| compound | space group | case | theory | remark | result |
|---|---|---|---|---|---|
| CuNiCo2 | Imm2, orthorhombic | +1.2% shear deformation between [100] and [010] | PBEsol | - | mean distance to the nearest neighbour 2.446 Å; shortest distance from Co to its first shell of neighbours 2.444 Å; longest distance from Co to its first shell of neighbours 2.508 Å |
| Nb3WSe7Te | P3m1, trigonal | ε_biax = +1.5% in the (0001) plane, all other strains zero | r²SCAN+D3(BJ) | - | mean distance to the nearest neighbour 2.608 Å; shortest distance from Nb to its first shell of neighbours 2.575 Å; longest distance from Nb to its first shell of neighbours 2.793 Å |
| NbPb2ScO6 | Amm2, orthorhombic | ε_biax = +2% in the (100) plane, all other strains zero | PBE | - | mean distance to the nearest neighbour 2.044 Å; shortest distance from Pb to its first shell of neighbours 2.388 Å; longest distance from Pb to its first shell of neighbours 2.459 Å |
| MoW3Te8 | - | sheet | PBEsol | - | mean distance to the nearest neighbour 2.705 Å; height between the outermost atoms 3.615 Å; lattice constant a 6.978 Å; mean distance from the Te site to its 3 nearest neighbours 2.706 Å |
| AlGaO3 | R3c, rhombohedral | ε_biax = +1% in the (0001) plane, all other strains zero | LDA | - | mean distance to the nearest neighbour 1.885 Å; shortest distance from O to its first shell of neighbours 1.878 Å; longest distance from O to its first shell of neighbours 2.084 Å |
| MnS | P63/mmc | -3.6% uniaxial strain along [0001], other dimensions held | PBE | - | mean distance to the nearest neighbour 2.496 Å; shortest distance from Mn to its first shell of neighbours 2.496 Å; longest distance from Mn to its first shell of neighbours 2.496 Å |
| vanadium trichloride | - | sheet, ε_biax = +1.5% in plane | PBEsol | - | mean distance to the nearest neighbour 2.358 Å; height between the outermost atoms 2.694 Å; shortest distance from Cl to its first shell of neighbours 2.358 Å; longest distance from Cl to its first shell of neighbours 2.358 Å |
| HfTiN2 | P4/mmm | +2.4% shear strain between [100] and [001] | PBE | - | mean distance to the nearest neighbour 2.208 Å; shortest distance from Ti to its first shell of neighbours 2.208 Å; longest distance from Ti to its first shell of neighbours 2.215 Å |
| WSSe | - | sheet, -0.75% biaxial strain in its plane | PBEsol | - | mean distance to the nearest neighbour 2.438 Å; height between the outermost atoms 3.261 Å; shortest distance from W to its first shell of neighbours 2.400 Å; longest distance from W to its first shell of neighbours 2.515 Å |
| Ti4SeS7 | - | sheet, uniaxially strained by -0.75% along a shortest lattice vector | PBEsol | doubtful: the cells may differ in a second way, such as a distortion that only some of them made, so their differences needn't come from the stated change | mean distance to the nearest neighbour 2.386 Å; shortest distance from Se to its first shell of neighbours 2.503 Å; longest distance from Se to its first shell of neighbours 2.570 Å; transverse strain in the plane 0.172 % |
| ZnSb | Pbca | on the lattice of ZnBi | PBEsol | - | mean distance to the nearest neighbour 2.719 Å; mean distance from the Sb site to its 5 nearest neighbours 2.820 Å |
| calcite-type scandium orthoborate | - | same cell size and shape as InBO3 | r2SCAN | - | mean distance to the nearest neighbour 1.543 Å; mean distance from the Sc site to its 6 nearest neighbours 2.166 Å |
| SnGe | I-4m2, tetragonal | ε_biax = +1% in the (110) plane, all other strains zero | PBE | - | mean distance to the nearest neighbour 2.898 Å; shortest distance from Ge to its first shell of neighbours 2.898 Å; longest distance from Ge to its first shell of neighbours 3.112 Å |
| AsTaF8 | Cmmm, orthorhombic | same cell size and shape as SbTaF8 | PBE+D3(BJ) | - | mean distance to the nearest neighbour 1.905 Å; mean distance from the As site to its 2 nearest neighbours 1.843 Å |
| CdInAlO4 | Imma | +3.38% shear strain between [001] and [100] | PBE | - | mean distance to the nearest neighbour 2.020 Å; shortest distance from In to its first shell of neighbours 2.155 Å; longest distance from In to its first shell of neighbours 2.212 Å |
| SnPbI6 | R3, rhombohedral | -2.4% [11-20] uniaxial strain, lateral dimensions fixed | r²SCAN+D3(BJ) | - | mean distance to the nearest neighbour 2.926 Å; shortest distance from I to its first shell of neighbours 2.881 Å; longest distance from I to its first shell of neighbours 3.234 Å |
| Pt4S3Se3Te2 | Pm, monoclinic | +1.6% [010] uniaxial strain, lateral dimensions fixed | PBEsol | - | mean distance to the nearest neighbour 2.471 Å; shortest distance from Pt to its first shell of neighbours 2.387 Å; longest distance from Pt to its first shell of neighbours 2.675 Å |
| SnGeSi2O8 | Pmmm, orthorhombic | +0.75% shear deformation between [100] and [001] | PBE | - | mean distance to the nearest neighbour 1.845 Å; shortest distance from Si to its first shell of neighbours 1.759 Å; longest distance from Si to its first shell of neighbours 1.970 Å |
| AlNbTiC | P-3m1, trigonal | ε_biax = +1.5% in the (0001) plane, all other strains zero | PBE | - | mean distance to the nearest neighbour 2.352 Å; shortest distance from Nb to its first shell of neighbours 2.191 Å; longest distance from Nb to its first shell of neighbours 2.191 Å |
| MgPt | P213 | -1.5% biaxial strain in the (001) plane, other dimensions held | PBE | - | mean distance to the nearest neighbour 2.645 Å; shortest distance from Pt to its first shell of neighbours 2.645 Å; longest distance from Pt to its first shell of neighbours 2.755 Å |
| Nb2Ta2AsP3 | Cm, monoclinic | ε_biax = +2.4% in the (010) plane, all other strains zero | PBEsol | - | mean distance to the nearest neighbour 2.560 Å; shortest distance from Nb to its first shell of neighbours 2.558 Å; longest distance from Nb to its first shell of neighbours 2.642 Å |
| InB2N3 | - | sheet, +3% in-plane uniaxial strain perpendicular to the shortest lattice vector | LDA | - | mean distance to the nearest neighbour 1.559 Å; height between the outermost atoms 0.000 Å; shortest distance from In to its first shell of neighbours 2.017 Å; longest distance from In to its first shell of neighbours 2.022 Å; transverse strain in the plane -1.213 % |
| ReVMo2S8 | Pmm2, orthorhombic | ε_biax = +2.4% in the (010) plane, all other strains zero | r²SCAN+D3(BJ) | - | mean distance to the nearest neighbour 2.383 Å; shortest distance from Mo to its first shell of neighbours 2.402 Å; longest distance from Mo to its first shell of neighbours 2.428 Å |
| Ti2LaKO6 | I-42m, tetragonal | +2% [001] uniaxial strain, lateral dimensions fixed | PBEsol | - | mean distance to the nearest neighbour 2.093 Å; shortest distance from O to its first shell of neighbours 1.959 Å; longest distance from O to its first shell of neighbours 2.002 Å |
| Cs2S3 | Cmc21 | +5.4% shear strain between [010] and [001] | r2SCAN | - | mean distance to the nearest neighbour 2.631 Å; shortest distance from S to its first shell of neighbours 2.081 Å; longest distance from S to its first shell of neighbours 2.082 Å |
| Sr2TiNbO6 | P4/mmm | +4.5% shear strain between [110] and [001] | r2SCAN | - | mean distance to the nearest neighbour 2.128 Å; shortest distance from Ti to its first shell of neighbours 1.978 Å; longest distance from Ti to its first shell of neighbours 1.991 Å |
| Co3Rh | Cmmm, orthorhombic | ε_biax = +1.6% in the (010) plane, all other strains zero | PBE | - | mean distance to the nearest neighbour 2.577 Å; shortest distance from Co to its first shell of neighbours 2.577 Å; longest distance from Co to its first shell of neighbours 2.627 Å |
| potassium trifluoroferrate(II) | P4/mmm, tetragonal | +3% shear deformation between [001] and [110] | PBEsol | - | mean distance to the nearest neighbour 2.210 Å; shortest distance from K to its first shell of neighbours 2.872 Å; longest distance from K to its first shell of neighbours 2.933 Å |
| Sn3SiO8 | P2/m, monoclinic | same cell size and shape as Sn3GeO8 | PBE | - | mean distance to the nearest neighbour 1.981 Å; mean distance from the Si site to its 6 nearest neighbours 1.904 Å |
| MoTiC2 | P3m1 | on the lattice of MoSiC2 | PBEsol | - | mean distance to the nearest neighbour 1.934 Å; mean distance from the Ti site to its 4 nearest neighbours 1.948 Å |
| Fe2SbCl | - | sheet | PBEsol | - | mean distance to the nearest neighbour 2.463 Å; height between the outermost atoms 3.676 Å; lattice constant a 3.426 Å; mean distance from the Sb site to its 4 nearest neighbours 2.618 Å |
| Ag6AlBi | Pmm2 | on the lattice of Ag6InBi | PBE | - | mean distance to the nearest neighbour 2.920 Å; mean distance from the Al site to its 12 nearest neighbours 3.001 Å |